Simulation summary

We ran DFT (r2SCAN) on Sb on Zn's site in ZnTe in F-43m (net spin 0 μB at charge +1 and 1 μB at charge 0) (remark: such energies were too low in their lab check) and found that its vertical electron photoionization energy of the defect in charge state 0 is 1.33 eV and its vertical emission energy for radiative capture of a hole by the defect in charge state 0 is 0.47 eV.
We ran hybrid DFT (HSE06) on substitutional chlorine on the oxygen site (Cl_O) in monoclinic ZrO2 in P21/c (at the O site with 3 Zr neighbors (average distance 2.09 Å), spin moment 0 μB in the +3 charge state and 1 μB in the +2 charge state, with the +2 charge state in a metastable structure) (remark: it has rearranged away from the named sites; the same atoms are lower as another defect; one charge is never the lowest (negative U); the host also self-traps holes; such energies were too low in their lab check) and found that its vertical photoionisation energy for hole release from charge state +3 is 4.31 eV.
We ran DD-r²SCAN on the magnesium-hydrogen pair (Mg_Al–H_i) in wurtzite AlN (spin state with total moment 0 μB for defect charge 0 and 1 μB for defect charge -1, metastable form of the defect at charge -1) (remark: one charge is never the lowest (negative U); such values missed their lab check) and found that its vertical electron photoionization energy of the defect in charge state -1 is 4.96 eV and its vertical emission energy for radiative capture of a hole by the defect in charge state -1 is 1.69 eV.
When the niobium-silicon pair (Nb_Hf–Si_Hf) in monoclinic HfO2 (total spin moment of 1 μB in the -2 charge state and 2 μB in the -3 charge state) is calculated with DFT (r2SCAN) (remark: may be a broken-symmetry spin state; the pair isn't bound at some charges; such energies were too low in their lab check), the vertical electron photoionization energy of the defect in charge state -3 is 1.00 eV.